Simulation summary

Calculations on a neutral Ir-on-S antisite (site 2 of 2) in CuIrS2 (P21/m) (32-atom cell) with DFT (r2SCAN) yield a net spin moment of the cell of 1 μB and a largest spin moment on one atom of 0.605 μB. Calculations on Ga substituting for C in NaHCN2 (Pbcm) (1 in 8) with DFT (LDA) yield a net spin moment of the cell of 1 μB. Calculations on the point defect Pd_{Ta} in wolframite-type TaGaO4 (substituted fraction x = 1/4) with HLE17 yield a net spin moment of the cell of 0.994 μB and a largest spin moment on one atom of 0.310 μB. Calculations on the neutral point defect Gd_{Sr} in Ruddlesden-Popper Al2Gd2SrO7 (48-atom supercell) with DFT (PBEsol) yield a net spin moment of the cell of 62 μB and a largest spin moment on one atom of 6.785 μB. Calculations on the neutral point defect As_{i} in Al5Ga2As7 (Cm) (42-atom supercell) with DFT (PBEsol) yield a net spin moment of the cell of 1 μB and a largest spin moment on one atom of 0.276 μB. With DFT (PBEsol), we obtain for vanadium on the Al site in 2H delafossite AlAgO2 (substituted fraction x = 1/8) a net spin moment of the cell of 1.938 μB and a largest spin moment on one atom of 1.420 μB. With DFT (LDA), we obtain for the point defect Sc_{Ni} in CdI2-type NiO2 (substituted fraction x = 1/9) (remark: doubtful) a net spin moment of the cell of 0.001 μB and a largest spin moment on one atom of 0.000 μB. Calculations on the point defect Bi_{Se} (site 3 of 6) in ordered In0.625Ga0.375Te0.25Se0.75 (P1) (substituted fraction x = 1/12) with TASK (remark: doubtful) yield a net spin moment of the cell of 0.333 μB and a largest spin moment on one atom of 0.081 μB. With mBEEF, we obtain for the point defect P_{O} (site 1 of 3) in USeO5 (P2_1/m) (substituted fraction x = 1/20) a net spin moment of the cell of 1.001 μB and a largest spin moment on one atom of 0.356 μB. Calculations on Te substituting for Br in Sr2H2BrI (P4mm) (1 in 4) with PBEsol+SOC (remark: doubtful: the moment doesn't fit the electron count, so bands are partly filled on this k-mesh) yield a net spin moment of the cell of 0.790 μB, a largest spin moment on one atom of 0.264 μB and a largest orbital moment on one atom, in size of 0.030 μB. Calculations on Cu substituting for Cd (site 3 of 4) in MgCd4Zn3S8 (Cm) (12.5% Cu) with vdW-DF-C09 (remark: doubtful: the moment doesn't fit the electron count, so bands are partly filled on this k-mesh) yield a net spin moment of the cell of 0.556 μB and a largest spin moment on one atom of 0.186 μB. Calculations on the point defect Pb_{Sb} (6-fold site) in LaSb5O12 (R-3m) (substituted fraction x = 1/10) with DFT (r2SCAN) yield a net spin moment of the cell of 1 μB and a largest spin moment on one atom of 0.077 μB.